Calculated properties

## SrAu2Sn2 [P4/nmm], (001) surface, ending in half a plane of Au over Sn
r2SCAN meta-GGA results
surface energy γ: 0.85 J/m²

## AgCrF4 (100) [P21/c, monoclinic], outermost layer a half layer of Ag, subsurface F
r2SCAN+U results
surface energy γ: 0.50 J/m²

## YNiSi (100) [Pnma, orthorhombic], outermost layer Y, subsurface NiSi
r2SCAN meta-GGA results
surface energy γ: 1.74 J/m²

## PbFCl-type PrOCl [P4/nmm], (103) surface, ending in Cl over PrO
r2SCAN meta-GGA results
surface energy γ: 0.66 J/m²

## CaPdF4 (112) [I4/mcm, tetragonal], outermost layer F, subsurface 2 F
r2SCAN meta-GGA results
surface energy γ: 0.72 J/m²

## Zr8C2N3 (110) [C2/m, monoclinic], outermost layer 2 Zr, subsurface CN
r2SCAN meta-GGA results
surface energy γ: 2.13 J/m²

## Sc3RhC4 (001) [Immm, orthorhombic], outermost layer Sc, subsurface 2 C
r2SCAN meta-GGA results
surface energy γ: 1.96 J/m²

## rocksalt TmAs (100) [Fm-3m, cubic], outermost layer TmAs, subsurface TmAs
r2SCAN meta-GGA results
surface energy γ: 0.79 J/m²